Calculated properties

According to r2SCAN, rhombohedral SrCuSb₂O₅ (No. 148) has a formation energy per atom of -1.75 eV atom⁻¹.

According to r2SCAN, hexagonal Mn₂GaN (No. 194) has a formation energy per atom of -0.42 eV atom⁻¹.

According to r2SCAN, tetragonal CoPd₅ (No. 123) has a formation energy per atom of -0.01 eV atom⁻¹.

According to r2SCAN, monoclinic YMo₂N₃ (No. 10) has a formation energy per atom of -0.77 eV atom⁻¹.

At the r2SCAN+U level, triclinic CrV₃O₈ (No. 2) shows a formation energy per atom of -2.41 eV atom⁻¹.

At the r2SCAN+rVV10 level, triclinic ordered InTe₀.₅S₂.₅ (No. 2) shows a formation energy per atom of -0.45 eV atom⁻¹.

At the r2SCAN+rVV10 level, orthorhombic rubidium cyanate (RbOCN) (No. 57) shows a formation energy per atom of -1.11 eV atom⁻¹.

At the r2SCAN level, tetragonal AlBN₂ (No. 122) shows a formation energy per atom of -1.23 eV atom⁻¹.

According to r2SCAN+rVV10, trigonal Y₂Mg₃P₄ (No. 156) has a formation energy per atom of -1.26 eV atom⁻¹.

According to r2SCANh, tetragonal MgBeSe₂ (No. 122) has a formation energy per atom of -1.20 eV atom⁻¹.

At the r2SCAN level, cubic CaCo₄O₈ (No. 216) (treated as non-magnetic) shows a formation energy per atom of -1.42 eV atom⁻¹.

According to r2SCAN, monoclinic La₂FeTe₄ (No. 11) has a formation energy per atom of -1.36 eV atom⁻¹.

At the HSE06 level, triclinic Al₆TaV₃O₁₆ (No. 1) shows a formation energy per atom of -3.00 eV atom⁻¹.

At the r2SCAN level, cubic Mg₄CoNi (No. 216) shows a formation energy per atom of 0.02 eV atom⁻¹.

At the r2SCAN+rVV10 level, Zr2SnO6 (Pbcn) shows a formation energy per atom of -3.14 eV atom⁻¹.

According to r2SCAN+U, monoclinic SrBiCoSbO₆ (No. 7) has a formation energy per atom of -1.91 eV atom⁻¹.

According to r2SCAN, α-niobium dioxide has a formation energy per atom of -2.79 eV atom⁻¹. In experiments on it, the formation enthalpy is -796.2 kJ/mol, or -2.751 eV/atom (298 K).

According to r2SCAN, monoclinic Ca₂Al₅F₁₉ (No. 11) has a formation energy per atom of -3.94 eV atom⁻¹.

At the r2SCAN+rVV10 level, hexagonal Sc₂WTe₅ (No. 194) shows a formation energy per atom of -0.78 eV atom⁻¹.

At the r2SCAN level, rhombohedral W₃SiN₅ (No. 160) shows a formation energy per atom of -0.59 eV atom⁻¹.

At the r2SCAN level, MgGa2GeO6 (R3) shows a formation energy per atom of -2.19 eV atom⁻¹.

At the r2SCAN+U level, triclinic NiSi₂O₅ (No. 1) shows a formation energy per atom of -2.59 eV atom⁻¹.

At the r2SCAN level, triclinic Li₃Nb₄O₁₂ (No. 1) shows a formation energy per atom of -2.66 eV atom⁻¹.

According to r2SCAN+rVV10, triclinic LaGaTe₃ (No. 2) has a formation energy per atom of -1.12 eV atom⁻¹.